{"compound": "Au atom adsorbed on free-standing graphene containing a divacancy with 4 O-for-C substitutions around its edge", "system": "at the transition state for passing through", "method": "r²SCAN+rVV10", "distance from the sheet's mid-plane [Å]": 2.25, "Bader charge of Au [e]": 0.14, "shortest Au-C distance [Å]": 1.98, "deformation energy of the sheet [eV]": 3.63}
{"compound": "amorphous-phase InGaZnO4", "system": "O atom (bonded to 2 In and 2 Ga; 3.26 Å from the defect) at interstitial H (charge -1; as a hydroxyl; nearest metals Ga at 2.3 Å, In at 2.8 Å, In at 2.9 Å, In at 3.2 Å and In at 3.3 Å)", "method": "r²SCAN", "remark": "not checked against measurements; a learned potential made the glass; it may ionize in a larger cell; metals trap two of the electrons, and in HSE06 such forms are almost never as stable as charge +1; without the cell's charged background, about 0.2 eV higher per unit of positive charge; with the core hole its sign may differ", "initial-state O 1s binding-energy shift (relative to its element's mean in the defect-free film) [eV]": 0.12, "initial-state O 1s binding-energy shift (relative to the same atom without the defect) [eV]": -0.02}
{"compound": "(NH2 + H)/Si(100)-(2×1) at one pair per dimer with all NH2 along the same edge of the row", "system": "reaction N-H* + AlMe2(OiPr) → N-AlMe(OiPr)* + CH4 (first ligand exchange), 1.18 nm² cell", "method": "transition-state theory on HSE06-D3(BJ)//r²SCAN+rVV10 with a CCSD(T) cluster correction", "remark": "r2SCAN+rVV10 missed its lab check on barriers", "log10 of the rate constant of crossing the barrier in s⁻¹ (from the adsorbed state, 100 °C)": -3.8, "log10 of the rate constant of crossing the barrier in s⁻¹ (from the adsorbed state, 200 °C)": -0.3, "log10 of the rate constant of crossing the barrier in s⁻¹ (from the adsorbed state, 300 °C)": 2.0, "log10 of the rate constant of crossing the barrier in s⁻¹ (from the adsorbed state, 400 °C)": 3.7}
{"compound": "gaseous SiF3(NEtMe)⁺", "system": "doublet, cation of: (ethylmethylamino)trifluorosilane", "method": "ωB97X-D3(BJ)", "Hirshfeld charge on the Si atom [e]": 0.72, "Hirshfeld charge on each F atom [e]": -0.14, "Hirshfeld charge on the ethylmethylamido ligand [e]": 0.69, "Hirshfeld spin population on the Si atom": 0.04, "Hirshfeld spin population on each F atom": 0.01, "Hirshfeld spin population on the ethylmethylamido ligand": 0.94}
{"compound": "stack of HfO2 (monoclinic, (010) orientation) between TiN(001) electrodes with its oxygen content raised by 3.7 atoms/nm²", "system": "added O atom (bonded to 5 Ti at 2.05 to 2.29 Å; 2.3 Å into the electrode from the electrode's outer plane) at interstitial O (2.3 Å into the electrode from the electrode's outer plane) in a stack", "method": "r²SCAN ΔSCF", "remark": "atoms' shifts narrowly missed their lab check; one small model of the interface; includes a wider rearrangement of the stack; atoms move off their sites", "core-level O 1s binding energy (from the Fermi level, calibrated to one measured line) [eV]": 530.67}
{"compound": "dissociation of adsorbed CO into adsorbed C and O atoms on Ru(0001) with 5.9 preadsorbed CO per nm²", "system": "1.02 nm² cell", "method": "rev-vdW-DF2", "C-O distance in the transition state (breaking bond) [Å]": 1.79, "magnitude of the transition state's imaginary frequency (rigid slab) [cm-1]": 473, "net Bader charge on the adsorbate in the transition state [e]": -1.07, "zero-point correction to the forward barrier [eV]": -0.08}
{"compound": "Mg/Zr co-substituted AlN in the layered hexagonal phase, kept flat, with cation-site fractions of 16.7% and 16.7%, respectively", "system": "stress-free, one quasi-random Al32Mg8Zr8N48 cell", "method": "LDA", "remark": "not checked against measurements", "lattice constant a [Å]": 3.399, "lattice constant c [Å]": 4.256}
{"compound": "amorphous-phase Ga2O3", "system": "O atom (bonded to 3 Ga; 3.07 Å from the defect) at interstitial H (charge -1; as H on metal; nearest metals Ga at 1.5 Å, Ga at 2.9 Å, Ga at 2.9 Å, Ga at 3.0 Å and Ga at 3.3 Å)", "method": "r²SCAN", "remark": "such values missed their lab check; a learned potential made the glass; usually not the lowest form at this charge", "quadrupole coupling C_Q of ¹⁷O [MHz]": 4.06, "field-gradient asymmetry η": 0.52}
{"compound": "gas-phase reaction GaH2(NMe2) → GaH(NMe2) + H", "method": "ωB97M-V//PBE0-D3(BJ)", "remark": "not checked against measurements", "bond dissociation enthalpy at 298 K [kJ/mol]": 344.7, "Gibbs energy of reaction at 298 K and 1 bar [kJ/mol]": 308, "Gibbs energy of reaction at 500 K and 1 bar [kJ/mol]": 282, "Gibbs energy of reaction at 700 K and 1 bar [kJ/mol]": 256}
{"compound": "clean C54-TiSi2(001) slab", "system": "Cl atom (bonded to Ta) of intact adsorbed TaCl5, coverage 0.64 per nm²", "method": "r²SCAN+rVV10", "remark": "the thin slab distorts; the surface is metastable, as it has a lower form; at best metastable, as a reacted form is lower", "bond length Cl-Ta [Å]": 2.40, "height above the adsorbate-free surface's top heavy atom [Å]": 4.5}
{"compound": "aqueous Si-N scission with H3PO4 as the etching species (Si(CH3)3-NHSiH3 cluster for SiCN)", "system": "3 further explicit waters, etchant at 1 mol/L, direct path with no adduct", "method": "ωB97M-V/C-PCM//B3LYP-D4", "remark": "this method missed its lab check", "Gibbs energy of the reactant complex relative to the separated reactants (25 °C) [kJ/mol]": 18.0, "Gibbs energy of the transition state relative to the separated reactants (Si-O forms and Si-N breaks, 25 °C) [kJ/mol]": 60.9, "Gibbs energy of the product complex relative to the separated reactants (25 °C) [kJ/mol]": -34.9}
{"compound": "clean W(110) surface", "system": "reaction WOCl4 → WOCl3* + Cl* at a full inhibitor layer of butanethiol (bound by BuSH → C4H9* + S* + ½ H2; 2.7 per nm²), 1.48 nm² cell", "method": "r²SCAN+rVV10", "remark": "an unconfirmed saddle; the inhibitors move aside, over an unknown barrier", "Bader charge of the reacting Cl atom at the transition state [e]": -0.58}
{"compound": "non-crystalline In–Ga–Zn oxide with [In]:[Ga]:[Zn] = 10:1:1", "system": "In atom (bonded to 4 O and 1 H; to 5 O without the defect; 2.08 Å from the defect) at an O vacancy holding one H (charge -1; as H on metal; the missing O was bonded to 3 In; nearest metals In at 2.1 Å, In at 2.1 Å, In at 3.1 Å, In at 3.6 Å and Ga at 3.7 Å)", "method": "r²SCAN", "remark": "such values missed their lab check, which had only other elements; a learned potential made the glass; it may ionize in a larger cell; metals trap two of the electrons, and in HSE06 such forms are almost never as stable as charge +1; includes a lasting rearrangement of the glass", "quadrupole coupling C_Q of ¹¹⁵In [MHz]": -253, "field-gradient asymmetry η": 0.39}
{"compound": "MgO", "space_group": "Fm-3m", "system": "substitutional B on the Mg site, in its lowest form at each charge", "method": "DD-r²SCAN", "remark": "the supercell may bias an open shell's anisotropy; not checked against measurements", "lowest principal value of the elastic dipole (positive if it expands the crystal) (charge 0) [eV]": -0.7, "middle principal value of the elastic dipole (positive if it expands the crystal) (charge 0) [eV]": -0.7, "highest principal value of the elastic dipole (positive if it expands the crystal) (charge 0) [eV]": 8.6}
{"compound": "4H-SiC", "space_group": "P63mc", "system": "interstitial N next to interstitial N, 4H polytype, charge +1, spin 1/2, about C1 symmetry, nucleus: N with 2 C at 1.42 to 1.43 Å and 1 Si at 1.67 Å, part of the defect and with the most spin", "method": "r²SCAN on HSE06 geometries", "remark": "this charge is never the stable one", "quadrupole coupling eQVzz/h of ¹⁴N [MHz]": 3.39, "net spin on the atom (in its Voronoi cell) [electrons]": 0.204}
{"compound": "RuSi", "space_group": "Pm-3m", "system": "H migration by the interstitial mechanism", "method": "r²SCAN+rVV10 on rescaled r²SCAN geometries", "remark": "not checked against measurements", "migration barrier for diffusion in three dimensions (without zero-point energy) [eV]": 0.17, "migration barrier for diffusion in three dimensions (with zero-point energy from r2SCAN) [eV]": 0.11}
{"compound": "amorphous SiCN:H dielectric whose H atomic fraction is 39% (represented by Si36N22C28H54)", "system": "one HCl molecule, at one cell's bottleneck, centred 0.98 Å from the nearest atom of the undisturbed glass, closest contact H to H 2.05 Å", "method": "rev-vdW-DF2 on r²SCAN+rVV10 geometries", "remark": "not checked against measurements; the glass is a bond-switching model; for the intact gas, which may also react with the glass; the gas reacts beyond the saddle", "barrier to permeation (highest point of the easiest path through the glass, relative to the free gas) [eV]": 1.73, "barrier to diffusion (highest point of the easiest path through the glass, relative to the lowest site) [eV]": 2.21}
{"compound": "amorphous indium-zinc oxide (1:2 In:Zn)", "system": "Zn atom (bonded to 4 O; 2.57 Å from the defect) at an O vacancy holding two H (charge +2; as one H on metal and a hydroxyl; the missing O was bonded to 2 In and 2 Zn; nearest metals Zn at 2.0 Å, In at 2.1 Å, In at 2.6 Å, Zn at 3.0 Å and Zn at 3.0 Å)", "method": "r²SCAN", "remark": "not checked against measurements; a learned potential made the glass; without the cell's charged background, about 0.2 eV higher per unit of positive charge; with the core hole its sign may differ", "initial-state Zn 1s binding-energy shift (relative to its element's mean in the defect-free film) [eV]": -0.05, "initial-state Zn 1s binding-energy shift (relative to the same atom without the defect) [eV]": 0.15}
{"compound": "gas-phase ion-pair formation e⁻ + AlMe2(GeH3) → AlMe(GeH3)⁺ + CH3⁻ + e⁻", "method": "r²SCAN-D4//ωB97X-D3(BJ)", "remark": "not checked against measurements", "thermochemical threshold energy at 0 K [eV]": 9.68}
{"compound": "Si transport along the Σ9 (221) symmetric [1-10]-tilt grain boundary in face-centered cubic Al", "method": "r²SCAN", "remark": "this method missed its lab check", "migration barrier of the pair of substitutional Si and a vacancy on Al sites (along [1-10]) [eV]": 0.35, "migration barrier of the pair of substitutional Si and a vacancy on Al sites (along [11-4]) [eV]": 0.63, "migration barrier of the Si interstitial or interstitialcy (along [1-10]) [eV]": 0.54, "migration barrier of the Si interstitial or interstitialcy (along [11-4]) [eV]": 1.01}
{"compound": "SiCl3CH2CHCH2/IrSi(011), Si-terminated, axes b < a < c", "method": "detailed balance with unit sticking on rev-vdW-DF2", "remark": "this method missed its lab check on binding energies", "log10 of the desorption rate constant in s⁻¹ (200 °C)": 5.9, "log10 of the desorption rate constant in s⁻¹ (300 °C)": 8.2, "log10 of the desorption rate constant in s⁻¹ (400 °C)": 9.8}
{"compound": "Mo native oxide, modeled as a-MoO3 with 4.1 OH/nm²", "system": "reaction O-H* + MoCl5 → O-MoCl4* + HCl at a full inhibitor layer of aniline (bound by aniline + OH* → C6H6N* + H2O; 2.7 per nm²), less one molecule per cell,, 1.46 nm² cell", "method": "rev-vdW-DF2//r²SCAN+rVV10", "remark": "not checked against measurements; one patch of a glass that a learned potential made; the separated products may be too high", "reaction energy (from the separated reactants to the separated products) [eV]": -0.50}
{"compound": "OH-terminated amorphous Al2O3 (7.2 OH nm⁻²)", "system": "reaction SiH3Cl → SiH3* + Cl*, 1.11 nm² cell", "method": "rev-vdW-DF2//r²SCAN+rVV10", "remark": "not checked against measurements; a product has no bond to the surface, and might desorb; one patch of a glass that a learned potential made; the slab has a lower form", "reaction energy (from the separated reactants to the adsorbed products, with the surface annealed) [eV]": -0.94}
{"compound": "O(2×1)/Mo(110) with threefold-hollow adsorption at θ_O = 0.5", "system": "C atom (in C6H8Ru; bonded to 2 H and 2 C; one of 2 alike) of reacted (benzene)(1,3-cyclohexadiene)ruthenium (split into C6H8Ru (on Mo and O) and C6H6 (with no bond to the surface)), coverage 0.89 per nm²", "method": "RPBE ΔSCF on r²SCAN+rVV10 geometries", "remark": "its lab check passed, but had no case like this; other products may be lower", "core-level C 1s binding energy (from the Fermi level, calibrated to one measured line) [eV]": 284.82}